Calculated properties

PET-MAD-S 1.6+D3(BJ) (machine-learned potential) run on 1T-HfSe2, under +1.5% shear between [11-20] and [0001] finished: lowest optical phonon frequency at Γ (imaginary shown as negative) = 109.9 cm-1
PBEsol+D3 run on ordered Cd0.5Zn0.5Te (P3m1, no. 156), under biaxial strain of +1.5% in the (0001) plane finished: lowest optical phonon frequency at Γ (imaginary shown as negative) = 31.71 cm-1
PBE run on LaReSbBi (I4/mmm) finished: lowest optical phonon frequency at Γ (imaginary shown as negative) = -89.13 cm-1
PET-OMat-S (machine-learned potential) run on ordered Zr0.5Ti0.5O2 (C2/m, no. 12), under biaxial strain of +0.75% in the (010) plane finished: lowest optical phonon frequency at Γ (imaginary shown as negative) = 100.9 cm-1
PET-MAD-S 1.6 (machine-learned potential) run on α-Zr finished: lowest optical phonon frequency at Γ (imaginary shown as negative) = 88.38 cm-1
PBEsol run on NaNO2 (Imm2), +3% shear strain between [001] and [100] finished: lowest optical phonon frequency at Γ (imaginary shown as negative) = 129.2 cm-1, relative permittivity εr (electronic contribution, averaged over directions) = 2.281, mean long-wavelength refractive index = 1.510; vs measured: unstrained NaNO2 (Imm2): refractive index 1.4125 (single crystal, at 576.2 nm, middle principal value)
SevenNet-0+D3(BJ) (machine-learned potential) run on PbZrO2I2 (P4mm, no. 99) finished: lowest optical phonon frequency at Γ (imaginary shown as negative) = 51.45 cm-1
PBE run on cassiterite (SnO2), under biaxial strain of +1% in the (001) plane finished: lowest optical phonon frequency at Γ (imaginary shown as negative) = 89.26 cm-1
rVV10 run on Ge2Sc2Te5 (P-3m1, no. 164) finished: lowest optical phonon frequency at Γ (imaginary shown as negative) = -28.89 cm-1
GFN1-xTB (tight binding) run on BN, 2D slab finished: lowest optical phonon frequency at Γ (imaginary shown as negative) = 695.3 cm-1
MACE-MPA-0 (machine-learned potential) run on MoTe2, sheet finished: lowest optical phonon frequency at Γ (imaginary shown as negative) = 110.2 cm-1
PET-OMat-S (machine-learned potential) run on NiTaN2 (P-6m2) finished: lowest optical phonon frequency at Γ (imaginary shown as negative) = -163.1 cm-1
GFN1-xTB (tight binding) run on TaNbW2Se8 (Pmm2, no. 25) finished: lowest optical phonon frequency at Γ (imaginary shown as negative) = 10.79 cm-1
rigid-ion Morse (force field) run on GeTi2O6 (C222, no. 21) finished: lowest optical phonon frequency at Γ (imaginary shown as negative) = 13.30 cm-1
SevenNet-l3i5 (machine-learned potential) run on CoRuCuAl (I-4m2) (remark: doubtful: it relaxed to a cell whose proportions differ from the given one's by over 8%) finished: lowest optical phonon frequency at Γ (imaginary shown as negative) = 137.5 cm-1
EAM (force field) run on CuAl5 (P-3m1, no. 164), -3% uniaxial deformation along [0001] finished: lowest optical phonon frequency at Γ (imaginary shown as negative) = 26.81 cm-1